Calculated properties

Q: What does r²SCAN give for the vanadium iridium arsenide V6IrAs in Pm-3, no. 200?
A: The ΔEf is -0.5 eV atom⁻¹.

Task: estimate the r²SCAN result for Ni5GaAl2 in I4/mmm.
Answer: ratio of absorption cross-section to particle volume for a small sphere suspended in water at wavelengths of 400 to 700 nm 25 μm²/μm³ and ratio of absorption cross-section to particle volume for a small sphere suspended in water at wavelengths of 700 to 1350 nm 6.7 μm²/μm³

Q: What does r²SCAN give for the K-Li-Tl-Bi compound KLi4TlBi2 in P4/mmm, no. 123?
A: The electron DOS mass mde is 0.27 m0, the electron effective density of states (Nc) at 300 K is 3.6e+18 cm⁻³, the E_CB2 − E_CB1 is 0.20 eV, the hole effective mass is 0.11 m0, the density-of-states mass md* for holes is 0.44 m0 and the 300 K effective density of valence-band states NV is 7.4e+18 cm⁻³.

Task: estimate the r²SCAN result for Zr3In3Al2 in P-62m.
Answer: optical reflectivity R at 450 nm 46 %, optical reflectivity R at 550 nm 51 %, optical reflectivity R at 633 nm 50 % and optical reflectivity R at 650 nm 50 %

Task: estimate the r²SCAN result for the tantalum cobalt silicide Ta2CoSi2 in C2/m, no. 12.
Answer: principal component of the electric field gradient at the cobalt site 3.91 ×10²¹ V/m², η of the EFG at Co 0.53, size of the Co NMR quadrupolar coupling CQ 39.7 MHz and max. NQR freq. (Co) 8.26 MHz

Task: estimate the r²SCAN result for the Mo-Cr-Mn compound MoCrMn4 in F-43m, no. 216.
Answer: Weiss temperature -1580 K

Q: What does r²SCAN give for the rhenium technetium nitride ReTc2N in P-6m2, no. 187?
A: The DOS(EF) (with SOC) is 0.45 per eV per atom.

Q: What does r²SCAN give for the Y-Mg-Ni compound YMg4Ni2 in P4_2/mnm, no. 136?
A: The principal component of the electric field gradient at the nickel site is 2.74 ×10²¹ V/m², the η of the EFG at Ni is 0.47, the size of the Ni NMR quadrupolar coupling CQ is 10.7 MHz and the max. NQR freq. (Ni) is 5.57 MHz.